Calculated properties

an O vacancy with added N near the interface of amorphous Al2O3 on amorphous InGaZnO4, 0.2 Å into the amorphous InGaZnO4 from interface 1; HISS (remark: one site in one model; the glass itself may hold the carrier; includes a wider rearrangement of the stack; the same calculation in HSE06 missed its lab check); defect level (+2/0) above EV of a-InGaZnO4: 2.91 eV; defect level (+2/-1) above EV of a-InGaZnO4: 2.91 eV
substitutional N on the O site plus added H near the a-SiO2/a-InGaZnO4 heterointerface (interface model 2), 1.5 Å into the amorphous InGaZnO4 from interface 1; HISS (remark: one site in one model; a metastable level in HSE06; the glass itself may hold the carrier; the passivant doesn't stay bonded at the defect; includes a wider rearrangement of the stack; an unsure charge correction; its depth differs with its charge; the same calculation in HSE06 missed its lab check); defect level (+3/+2) above EV of a-InGaZnO4: 2.57 eV
interstitial H near the interface of amorphous HfO2 on amorphous InGaZnO4, 5.4 Å into the amorphous InGaZnO4 from interface 2, bonded to 1 O at charge +1, bonded to 1 O at charge -1; r²SCAN (remark: one site in one model; one charge is only metastable; the H stays a proton, with its electrons on the stack's own atoms; its depth differs with its charge; the same calculation in HSE06 missed its lab check); defect level (+1/0) above EV of a-InGaZnO4: 3.30 eV